{"compound": "amorphous InGaZnO4", "system": "O atom (bonded to 2 In and 1 Ga; to 3 In and 1 Ga without the defect; 1.58 Å from the defect) at interstitial H (charge -1; as a hydroxyl; nearest metals Ga at 2.3 Å, Ga at 2.5 Å, Zn at 2.8 Å, In at 2.9 Å and In at 3.0 Å)", "method": "r²SCAN", "remark": "not checked against measurements; a learned potential made the glass; it may ionize in a larger cell; metals trap two of the electrons, and in HSE06 such forms are almost never as stable as charge +1; includes a lasting rearrangement of the glass; without the cell's charged background, about 0.2 eV higher per unit of positive charge; with the core hole its sign may differ", "initial-state O 1s core-level binding energy shift relative to the O average in the defect-free film [eV]": -0.43, "O 1s binding energy shift in the initial-state approximation, relative to the same atom without the defect [eV]": -0.36}
{"compound": "free-standing HfO2 slab (parent phase: polar orthorhombic Pca21, orientation: (011), cation layers: 8)", "system": "P ∥ c, 4 H2O(ads) per face and 1 H⁺ transferred (+ face → − face) per 37 Å² cell", "method": "r²SCAN+rVV10", "remark": "not checked against measurements; some molecules are loosely bound and turn easily; sensitive to the arrangement of H", "E_vac at the face with positive polarisation charge referenced to E_vac at the face with negative polarisation charge [eV]": 1.57}
{"compound": "TaSi2 (tantalum disilicide)", "space_group": "P6222, #180", "system": "Au impurity, rich limits from the elemental reference phases or the onset of spontaneous vacancy formation, neglecting secondary compound phases", "method": "optB86b-vdW on r²SCAN geometries", "remark": "the same calculation in r2SCAN missed its lab check; this route is in doubt", "Q (V_Ta mechanism, equilibrium, Ta-rich, from the most stable site) [eV]": 10.91, "equilibrium Ea for Ta-vacancy-assisted diffusion from the ground-state site, Si-rich [eV]": 7.51}
{"compound": "a-Al2O3 on a-SiO2", "system": "Al atom (bonded to 1 H at 1.62 Å and 3 O at 1.73 to 1.82 Å; bonded to the added H; 4.6 Å into the amorphous Al2O3 from the interface) at interstitial H (charge -1; 5.4 Å into the amorphous Al2O3 from the interface) in a stack", "method": "r²SCAN ΔSCF on HSE06 geometries", "remark": "atoms' shifts narrowly missed their lab check; one small model of the interface; includes a wider rearrangement of the stack; atoms move off their sites; the frozen core made Al's shifts 12% off in test molecules", "XPS binding-energy shift of Al 2p from the same atom's defect-free value [eV]": -1.25}
{"compound": "gaseous AsMe", "system": "name: methylarsenic", "method": "r²SCAN-D4//ωB97X-D3(BJ)", "AIE [eV]": 8.70}
{"compound": "single Li adatom on a free-standing h-BN monolayer containing a single N vacancy", "method": "RPBE on r²SCAN+rVV10 geometries", "remark": "the same calculation in r2SCAN+rVV10 missed its lab check", "depth of the deepest binding site below the free-atom energy (positive if bound) [eV]": 1.41, "energy at the top of the pass-through barrier, relative to the atom far from the sheet [eV]": 1.54, "most favourable site energy, adatom on the perfect sheet taken as zero [eV]": -1.47, "energy change from an adatom on the pristine sheet to the transition state for crossing the sheet [eV]": 1.48}
{"compound": "wurtzite zinc oxide", "space_group": "P63mc, #186", "system": "native O interstitial, charge +1, C1 symmetry, local vibrational mode: the only one, mainly a stretch of O-O", "method": "r²SCAN", "mode kinetic energy fraction on the defect O": 0.49, "fraction of the mode's kinetic energy on one O atom 1.36 Å from the defect O atom": 0.49, "vibration angle of the defect's O atom with respect to the c-axis [°]": 56}
{"compound": "CH3CH(CH2)CH3 on the Al-terminated (110) surface of Al3Ta", "method": "optB88-vdW//rev-vdW-DF2", "remark": "the same calculation in rev-vdW-DF2 missed its lab check", "formation energy relative to CH4(g) and H2(g) [eV]": 1.98}
{"compound": "diamond-cubic Ge", "space_group": "Fd-3m", "system": "Zr on Ge's site, neutral, Zr relaxed off the site, 1e20 defects/cm³", "method": "r²SCAN + T-matrix and Boltzmann transport", "remark": "this method missed its lab check", "lattice thermal conductivity κL at room temperature for a boundary mean free path of 20 nm [W/(m·K)]": 5.85, "lattice thermal conductivity κL at room temperature for a boundary mean free path of 100 nm [W/(m·K)]": 10.0, "lattice thermal conductivity κL at room temperature for a boundary mean free path of 1000 nm [W/(m·K)]": 15.6}
{"compound": "organosilica glass (SiCOH) with Si:CH3 = 3:2 (model composition Si27C18O45H54)", "system": "one Cl2 molecule, lowest-energy interstitial site of one cell, centre 2.87 Å from the nearest pristine host atom, shortest contact with the host Cl···O 2.72 Å", "method": "rev-vdW-DF2 on r²SCAN+rVV10 geometries", "remark": "not checked against measurements; the glass is a bond-switching model; for the intact gas, which may also react with the glass", "solution energy (relative to the free gas, negative if bound) [eV]": -0.46}
{"compound": "monoclinic (P21/c) HfO2 with Al on 6.25% of the cation sites, Sc on 6.25% of the cation sites and compensating vacancies on 3.12% of the O sites", "system": "stress-free, one quasi-random Hf28Al2Sc2O62 cell", "method": "GGA-PBEsol", "remark": "not checked against measurements", "total energy relative to the ferroelectric orthorhombic phase (Pca21) [meV per formula unit]": -54.6}
{"compound": "w-GaN:Fe with Fe at 25% of cation sites", "system": "fully relaxed, single Ga36Fe12N48 SQS, single domain", "method": "r²SCAN+rVV10", "remark": "this method missed its lab check; the gap is narrow, which makes responses unsure; an electronic state is unsure", "piezoelectric tensor component d33 [pm/V]": 3.4, "piezoelectric tensor component d31 [pm/V]": -1.7, "piezoelectric tensor component d15 [pm/V]": -2.9, "thin-film piezoelectric coefficient d33,f along c, substrate-clamped [pm/V]": 2.27}
{"compound": "phosphorus adatom on the (110) surface of molybdenum", "method": "rev-vdW-DF2", "net Bader charge of the adsorbate [e]": -0.74, "work-function difference between the surface with and without the adsorbate, one adsorbate per 1.12 nm² [eV]": 0.11, "highest harmonic wavenumber of the adsorbate [1/cm]": 322}
{"compound": "gas-phase dissociation Al(vinyl)Cl → Al(vinyl) + Cl", "method": "ωB97M-V//ωB97X-D3(BJ)", "remark": "not checked against measurements", "bond cleavage energy at 0 K [eV]": 3.45}
{"compound": "wurtzite gallium nitride", "space_group": "P63mc, #186", "system": "W atom occupying a Ga lattice site, total spin moment of 0 μB in the +3 charge state and 1 μB in the +2 charge state", "method": "HSE06 + one-dimensional multiphonon theory", "remark": "from an extrapolated curve; other routes probably dominate; depends on where the coupling is taken; such values missed their lab check badly, and real capture can be far faster", "direct NMP electron capture cross section, 300 K, charge state +3 [cm²]": 2.7e-19, "direct NMP electron capture cross section, 150 K, charge state +3 [cm²]": 1.7e-19, "direct NMP electron capture cross section, 450 K, charge state +3 [cm²]": 7.1e-19, "direct multiphonon electron capture coefficient at room temperature for the defect in charge state +3 [cm³/s]": 7e-12, "local Arrhenius activation energy of the electron-capture cross-section σn at about 300 K, trap charge +3 before capture [eV]": 0.05}
{"compound": "amorphous In-Ga-Zn-O (In:Ga:Zn = 10:1:1)", "system": "O atom (bonded to 2 In and 1 Zn; 3.17 Å from the defect) at an O vacancy holding two H (charge +2; as one H on metal and a hydroxyl; the missing O was bonded to 3 In; nearest metals In at 1.8 Å, In at 2.3 Å, In at 2.3 Å, In at 3.2 Å and In at 3.6 Å)", "method": "HSE06 on r²SCAN geometries", "remark": "such values missed their lab check; a learned potential made the glass", "¹⁷O C_Q [MHz]": 4.51}
{"compound": "gaseous Co(CO)2⁺", "system": "triplet, cation of: dicarbonylcobalt", "method": "ωB97X-D3(BJ)", "stockholder (Hirshfeld) charge on Co [e]": 0.50, "sum of the C and O Hirshfeld charges in each carbonyl ligand [e]": 0.25, "Hirshfeld spin on Co": 2.00, "Hirshfeld spin population on each CO ligand": 0.00}
{"compound": "w-ZnO:Mg with Mg at 66.7% of cation sites", "system": "uniform switching path through layered-hexagonal, (0001) film, ε_biax = +1%, one quasirandom Mg32Zn16O48 cell", "method": "DFT-LDA", "remark": "the same calculation in r2SCAN+rVV10 missed its lab check; real films switch at far lower fields", "homogeneous-switching coercive field from the path's steepest slope, forward [MV/cm]": 12.6, "ideal coercive field from the steepest point of the switching energy profile, backward [MV/cm]": 12.6}
{"compound": "Al3Sc", "space_group": "Pm-3m", "system": "free-standing 3.07 nm thick (111) film, 13 atomic layers", "method": "r²SCAN", "density of states at the Fermi level [states/(eV atom)]": 0.316}
{"compound": "Zr single atom + 21.8° 5/7 tilt GB (B-B bonds) in free-standing h-BN monolayer", "method": "r²SCAN+rVV10", "remark": "this method missed its lab check", "depth of the deepest binding site below the free-atom energy (positive if bound) [eV]": 1.92, "energy at the top of the pass-through barrier, relative to the atom far from the sheet [eV]": 1.34, "lowest-energy-site energy with respect to bulk zirconium [eV]": 4.04, "transition-state energy for passing through the sheet, relative to bulk Zr [eV]": 7.30, "most favourable site energy, adatom on the perfect sheet taken as zero [eV]": -0.91, "energy change from an adatom on the pristine sheet to the transition state for crossing the sheet [eV]": 2.35}
{"compound": "interstitial O in the stack Ru(0001)/amorphous SiO2/Ru(0001), with 1.1 additional O/nm²", "system": "9.4 Å from the outermost electrode plane at interface 1, in a-SiO2, 10.5×10¹³ cm⁻²", "method": "LAK", "remark": "one site in one model; a lone defect's would differ; only one void was searched; not checked against measurements", "formation energy at the Fermi energy of the electrode, using the O2 molecule as the chemical potential reference [eV]": 0.75}
{"compound": "amorphous Si3N4 with 4.3 NH2 and 4.3 NH per nm²", "system": "trihydrido(trimethylamine)aluminium adsorbed, 1.16 nm² cell", "method": "transition-state theory on rev-vdW-DF2//r²SCAN+rVV10", "remark": "not checked against measurements; one patch of a glass that a learned potential made; the slab has a lower form", "Arrhenius activation energy of molecular desorption at 250 °C [eV]": 0.89, "log10 of the molecular desorption rate constant in s⁻¹ at 150 °C": 6.9, "log10 of the molecular desorption rate constant in s⁻¹ at 250 °C": 9.0, "log10 of the molecular desorption rate constant in s⁻¹ at 350 °C": 10.3, "log10 of the molecular desorption rate constant in s⁻¹ at 450 °C": 11.3}
{"compound": "Mn monomer on bare AlN(10-10)", "method": "transition-state theory on rev-vdW-DF2 with r²SCAN+rVV10's prefactor", "remark": "the same calculation in r2SCAN+rVV10 missed its lab check on barriers; the search for paths was incomplete; a saddle lies slightly off the traced path; the prefactor is assumed, and may be tenfold off", "single-path hopping rate in the second most favourable direction at 25 °C [s⁻¹]": 3.7e-09, "single-path hopping rate in the second most favourable direction at 100 °C [s⁻¹]": 5.7e-05, "single-path hopping rate in the second most favourable direction at 250 °C [s⁻¹]": 3.4, "single-path hopping rate in the second most favourable direction at 400 °C [s⁻¹]": 1500}
{"compound": "Ru(0001) with one hcp-bound O atom per four top-layer Ru atoms (2×2 periodicity)", "system": "C atom (bonded to H, C and N; C-C 1.36 Å, C-N 1.37 Å) of intact adsorbed imidazole, adsorption density 0.99 nm⁻²", "method": "r²SCAN ΔSCF on r²SCAN+rVV10 geometries", "remark": "its lab check passed, but had no case like this; the hole is probably overscreened in this small cell", "C 1s core-level binding energy (CLBE, Fermi-level reference, aligned to one measured peak) [eV]": 285.85}